DFT results

- NaLi2PO4 [Pnma], electrons: r²SCAN with spin–orbit coupling Seebeck coefficient S at T = 600 K and doping concentration 1e+18 cm⁻³ -512 μV/K, Seebeck coefficient S at T = 600 K and doping concentration 1e+19 cm⁻³ -316 μV/K, Seebeck coefficient S at T = 600 K and doping concentration 1e+20 cm⁻³ -138 μV/K
- BaO [P63/mmc]: r²SCAN+rVV10 Kurtz–Perry effective second-harmonic generation coefficient dKP 0.00 pm/V, maximum second-order NLO coefficient d for co-polarized fundamental and SH waves 0.00 pm/V
- 24R-carborundum: r2SCAN (remark: signs depend on the cell's orientation) ionic part of the EO coefficient r33 0.64 pm/V, ionic part of the EO coefficient r13 -0.25 pm/V, ionic part of the EO coefficient r51 -0.24 pm/V, ionic part of the EO coefficient r22 -0.08 pm/V
- YNi₄Si (yttrium nickel silicide) [Cmmm]: r2SCAN electron-phonon interaction constant λel-ph 0.27, relative contribution of the three lowest phonon branches to λ 21 %, critical temperature for superconductivity 0.00 K, anisotropic Tc 0.00 K, phonon-enhanced Sommerfeld coefficient 10 mJ/(K² mol of formula units), N(EF) for both spins 0.58 per eV per atom
- Na₂AgSb (sodium silver antimonide) [Cmcm]: HSE06 with spin–orbit coupling a-axis Seebeck coefficient αa (undoped, T = 600 K) 147 μV/K, a-axis Seebeck coefficient αa (undoped, T = 900 K) -91 μV/K, Seebeck coefficient along b at zero doping and T = 600 K -724 μV/K, Seebeck coefficient along b at zero doping and T = 900 K -363 μV/K, undoped thermopower at 600 K with ∇T along c -149 μV/K, undoped thermopower at 900 K with ∇T along c -188 μV/K
- Sn₅Se₇ (tin selenide) [C2/m], absolute temperature 300 K: r²SCAN+rVV10 lattice thermal conductivity along the a axis within a single 100 nm grain 0.57 W/m·K, lattice contribution to the thermal conductivity along b within one grain of size 100 nm 1.5 W/m·K, κL ∥ c (within one 100 nm grain) 0.41 W/m·K
- holmium oxide chloride [P4/nmm]: r2SCAN (remark: 4f levels left out) energy above the convex hull 24 meV per atom, calculated density 7.24 g/cc
- CsIn7S9 [Pmmn], at 600 K: r²SCAN+rVV10 lattice thermal conductivity along the a axis within a single 100 nm grain 0.95 W/m·K, lattice contribution to the thermal conductivity along b within one grain of size 100 nm 0.36 W/m·K, κL ∥ c (within one 100 nm grain) 0.52 W/m·K
- ordered Cu₃Ta₀.₅Nb₀.₅S₄ [P-4m2], positive charge carriers (holes): r²SCAN with spin–orbit coupling Seebeck coefficient S at T = 300 K and doping concentration 1e+18 cm⁻³ 568 μV/K, Seebeck coefficient S at T = 300 K and doping concentration 1e+19 cm⁻³ 374 μV/K, Seebeck coefficient S at T = 300 K and doping concentration 1e+20 cm⁻³ 206 μV/K, Seebeck coefficient S at T = 300 K and doping concentration 1e+21 cm⁻³ 77 μV/K
- Sr₂Fe₂O₅ (strontium iron oxide) [Ima2]: r²SCAN+U calculated nonpolar reference bandgap 1.22 eV
- Na₂La₂Ti₃O₁₀ (sodium lanthanum titanium oxide) [I4/mmm], free carriers (electrons): r²SCAN with spin–orbit coupling Seebeck coefficient S at T = 300 K and doping concentration 1e+18 cm⁻³ -471 μV/K, Seebeck coefficient S at T = 300 K and doping concentration 1e+19 cm⁻³ -273 μV/K, Seebeck coefficient S at T = 300 K and doping concentration 1e+20 cm⁻³ -85 μV/K
- MgBeTe2 [Pmn21]: HSE06 high-frequency relative permittivity 5.89, index of refraction (n) 2.43, birefringence Δn 0.007, R (below Eg) 0.174, electronic part of the polarisability (αel) 16.3 Å³ per formula unit